Calculated properties

DFT (r2SCAN) predicts that the point defect O_N (site 2 of 3) in SrZnC2N4 (No. 11) (sublattice concentration 1/16) has a cell spin magnetic moment of 1 Bohr magnetons and a largest atomic spin magnetic moment of 0.206 Bohr magnetons.
r2SCAN+D3(BJ) predicts that the (110) surface of Sc5Ag4Zn (P4/mmm) (9.5 Å film) has an electronic density of states near the Fermi level (within about 0.2 eV) of 0.968 states/eV per atom.
MACE-MPA-0+D3(BJ) (machine-learned potential) gives Sr2BiSbO6 (No. 146) a ΔHf of -2.30 eV per atom.
hybrid DFT (HSE06) predicts that Ra2IrNiO6 (Fm-3m) (remark: doubtful) has a calculated largest Eg near the Fermi energy of 1.216 eV, a calculated energy separation between the highest filled and lowest empty states of 1.216 eV and a largest atomic spin magnetic moment of 1.771 Bohr magnetons.
DFT (r2SCAN) predicts that a ZrPtSi(10-10) slab (No. 186) (film thickness 3.6 Å) has an electronic density of states near the Fermi level (within about 0.2 eV) of 1.210 states/eV per atom.
rVV10 gives Hf2VS4Se2 (C2/m) an electronic density of states near the Fermi level (within about 0.2 eV) of 0.492 states/eV per atom, a spin polarization near the Fermi level of 85.94 %, a Voigt–Reuss–Hill shear modulus of 22.77 GPa, an isotropic Young's modulus in the Voigt–Reuss–Hill (VRH) scheme of 56.79 GPa, a largest atomic spin magnetic moment of 1.134 Bohr magnetons and a ν (Hill average) of 0.247.
DFT (PBEsol) gives cubic ScN an electronic density of states near the Fermi level (within about 0.4 eV) of 0.040 states/eV per atom.
hybrid DFT (HSE06) gives an Y5Sc4In4(101) slab (No. 87) (film thickness 8.8 Å) a calculated Eg of 0.00 eV.
DFT (LDA) gives a 2D slab of CaSn2Br6 (No. 12) (1 monolayer) a conduction band minimum below the vacuum level of 4.09 eV.
hybrid DFT (HSE06) predicts that a CuAl2Se4(101) slab (No. 121) (film thickness 14.3 Å) has an electronic density of states near the Fermi level (within about 0.2 eV) of 0.523 states/eV per atom.
DFT (LDA) predicts that a Ca2CdO3(10-10) slab (No. 164) (film thickness 8.8 Å) (remark: doubtful: it includes the strain energy of another functional's geometry) has a surface energy γ of 2.05 J m-2.
HSEsol predicts that a neutral O interstitial in VGe2 (I4/mmm) (27-atom cell) has an electronic density of states near the Fermi level (within about 0.4 eV) of 0.361 states/eV per atom.
vdW-DF predicts that a Sc4ZrRh5(101) slab (No. 123) (film thickness 12.4 Å) has a workfunction of 2.96 eV.
WC gives the (100) surface of Pb5Se2Te3 (Immm) (6.7 Å film) (remark: doubtful: the cells may differ in a second way, such as a distortion that only some of them made, so their differences needn't come from the stated change) an ionization potential (IP) of 4.61 eV.
hybrid DFT (HSE06) gives In2HfCl2Br4 (C2/m) a lattice parameter a of 12.79 angstrom, a b lattice parameter of 7.570 angstrom, a lattice constant c of 7.715 angstrom, a mass per unit volume of 4.401 g/cc, an average nearest-neighbour interatomic distance of 2.725 angstrom and a β (conventional cell) of 126.2 °.
hybrid DFT (HSE06) predicts that the point defect Cr_V (q = 0) in V2Cr3 (No. 139) (periodic cell with 25 atoms) has an electronic density of states near the Fermi level (within about 0.4 eV) of 0.509 states/eV per atom.